First-principles data

| Crystal | Space group | Case | Theory | Surface energy [J m⁻²] |
|---|---|---|---|---|
| MnTe2 (manganese ditelluride) | Fd-3m | (001) face, 5.5 Å film | PET-OMat-S (machine-learned potential) | 0.28 |